Crystal & Symmetry & System & Functional & Remark & Result \\
\hline
GdMnGe2O7 & Cmme & neutral Ar interstitial, 44-atom cell & DFT-PBEsol & - & greatest distance moved by any host atom 0.176 angstrom \\
La$_3$MoO$_6$ (lanthanum molybdenum oxide) & R-3 & neutral $\mathrm{Va_{La}}$ defect, 40-site supercell & HISS & not the ground state & computed maximum bandgap in the neighbourhood of the Fermi energy 2.605 eV; computed occupied-unoccupied gap 2.605 eV; total magnetization of the cell 9 Bohr magnetons; largest on-site spin moment 1.869 Bohr magnetons \\
HfZrSn intermetallic & Pnma & - & DFT-PBEsol & - & formation energy -0.48 eV/atom \\
Zr$_3$TeSe$_2$ & R32 & - & PET-OMAD-S (machine-learned potential) & - & volume per atom 20.8 Å3/atom \\
HfZrCuSi4 & - & (001) film, about 7 Å thick (on the ordered crystal's own axes), with Au for the outermost Cu & HISS & - & computed bandgap 0.00 eV \\
Mg$_2$LaPt intermetallic & Cmcm & - & SevenNet-l3i5 (machine-learned potential) & - & Debye temperature derived from elastic moduli 172.9 K \\
Hf$_4$C$_3$Sb & P6$_3$/mmc & neutral $\mathrm{Va_{C}}$ defect (site 1 of 2), 48-site supercell & DFT (r2SCAN) & - & DOS within ~0.4 eV of E$_F$ 0.337 states/eV per atom \\
YPt$_5$Al$_2$ intermetallic & I4/mmm & (100) surface, 10.2 Å thick layer & BEEF-vdW & - & DOS within ~0.2 eV of E$_F$ 0.408 states/eV per atom \\
Ca$_2$AgGaN (calcium silver gallium nitride) & P2$_1$/m & - & DFT (r2SCAN) & - & formation energy -0.62 eV/atom \\
MgLa$_2$MnO$_6$ (magnesium lanthanum manganese oxide) & R-3 & (11-20) surface, 11.0 Å thick layer & r2SCAN+rVV10 & - & computed bandgap 1.95 eV \\
RuCoGaGe (ruthenium cobalt gallium germanide) & F-43m & - & DFT (r2SCAN) & - & computed bandgap 0.00 eV \\
NaCuF$_3$ (sodium copper fluoride) & Pnma & - & SevenNet-0+D3(BJ) (machine-learned potential) & doubtful: it relaxed to a cell whose proportions differ from the given one's by over 8%; without LO-TO splitting & maximum zone-center phonon frequency (no LO-TO splitting) 385 cm^-1 \\